Computed values

Calculations on Cl2HLa (P6_3/mmc, no. 194) with r²SCAN+rVV10 yield a density of 3.87 g/cm3, a formation energy with respect to competing phases of -9 meV atom⁻¹ and an E_coh of 4.46 eV per atom. With r2SCAN meta-GGA, we obtain for B2CeRu3 (P6/mmm, no. 191) a bulk modulus B of 240 GPa. With r2SCAN meta-GGA, we obtain for Ti5Al3 (I4/mmm) a volume per atom of 16.3 Å³/atom. Calculations on CsFe2P2 (I4/mmm, no. 139) with r²SCAN+rVV10 yield a maximum local magnetic moment of 2.46 μB, a magnetisation μ_0M of 0.00 T, a spin polarization ratio at the Fermi energy (absolute value) of 0.0 % and a ferromagnetic stabilization energy relative to the lowest competing magnetic order of -228 meV per magnetic atom. With r2SCAN meta-GGA, we obtain for Sc3BN (Cmcm) an E_f of -1.02 eV per atom. Calculations on MgNi6 (R-3, no. 148) with r2SCAN meta-GGA yield a magnetization M of 0.50 μB/atom. With r²SCAN+U, we obtain for F11Ni2Tl7 (I4/mmm, no. 139) an E_f of -2.02 eV per atom. With r2SCAN meta-GGA, we obtain for MgMnRhSn (I-4m2, no. 119) a calculated E_gap of 0.00 eV. With r2SCAN meta-GGA, we obtain for ClEuPYb (R-3m, no. 166) (remark: metallic, and in good metals electrons carry most of the heat) an average sound velocity v_m of 2.35 km/s, a maximum speed of sound in any direction of 3.74 km/s, a lowest elastic wave velocity along any direction of 1.90 km/s, a polycrystalline acoustic impedance of 22.3 MRayl and an amorphous limit of the lattice thermal conductivity at 300 K from the Cahill model of 0.48 W/(m·K). With r²SCAN+rVV10, we obtain for KBaPb6 (Fm-3m) an E_f of -0.29 eV per atom. With r2SCAN meta-GGA, we obtain for NpOs2Si2 (I4/mmm, no. 139) a volume per atom of 16.9 Å³/atom. With r2SCAN meta-GGA, we obtain for CeIrPb (P-62m, no. 189) a density of 13.04 g/cm3, a formation energy with respect to competing phases of 26 meV atom⁻¹, an E_coh of 5.32 eV per atom and an electronic DOS g(E_F) of 0.84 per eV per atom. With r2SCAN meta-GGA, we obtain for CoHO5V2 (Cc, no. 9) a volume per atom of 9.4 Å³/atom. With r2SCAN meta-GGA, we obtain for NaO6ScTi2 (R3, no. 146) a volume per atom of 11.1 Å³/atom. Calculations on ordered PtCd0.75Zn0.25 (P4/mmm, no. 123) with r2SCAN meta-GGA yield a magnetization M of 0.00 μB/atom. With r²SCAN+rVV10, we obtain for ordered Hf2Ta0.5Nb1.5O9 (P1, no. 1) (no spin) an E_f of -3.39 eV per atom. With r2SCAN meta-GGA, we obtain for H4NaV (P4/mmm, no. 123) (no spin) a volume per atom of 7.8 Å³/atom. With r²SCAN0, we obtain for Li3PO4 (I-42m) a calculated lowest direct bandgap of 9.91 eV, a density of 2.56 g/cm3 and a formation energy with respect to competing phases of 20 meV atom⁻¹. Experimentally, Li3PO4 (lithiophosphate, Pmn21) has a density of 2.46 g/cm³ (measured specific gravity). Experimentally, Li3PO4 (γ, Pnma) has a band gap of 8.0 eV (single crystal). Calculations on Br6Cs2Sb (Fm-3m, no. 225) with HSEsol yield a calculated E_gap of 0.00 eV. Calculations on CsIrS2 (R3m, no. 160) with DD-r²SCANH with spin-orbit coupling yield a calculated E_gap of 2.36 eV. Calculations on Bi2HfMgO6 (R3, no. 146) with HSE06 hybrid DFT yield a calculated E_gap of 4.24 eV. With r²SCANh, we obtain for CuMnO(PO4) (C2/c) a calculated lowest direct bandgap of 1.51 eV and a density of 4.36 g/cm3. With r2SCAN meta-GGA, we obtain for CrN2Ta (P6_3/mmc, no. 194) a volume per atom of 9.8 Å³/atom. Calculations on KS2Y (R-3m, no. 166) with r²SCANh yield a magnetization M of 0.00 μB/atom.